## tetragonal MgSnS2(110) surface (space group P4/mmm, #123), 5.6-Å-thick slab
DFT-PBE results
IP: 3.94 eV

## monoclinic ordered In0.75Ga0.25N(010) surface (space group Cm, #8), 5.2-Å-thick slab
DFT (r2SCAN) results
IP: 5.41 eV

## rhombohedral ordered ZnS0.5Se0.5(11-20) surface (space group R3m, #160), 3.9-Å-thick slab
RPBE results
IP: 5.91 eV

## rhombohedral Bi2Te3 (bismuth(III) telluride) (space group R-3m, #166), 2D sheet, thickness 1 layer
PBE+D3 results
IP: 5.25 eV
measured: Bi2Te3 (R-3m): ionisation energy 5.3 eV (photoemission threshold)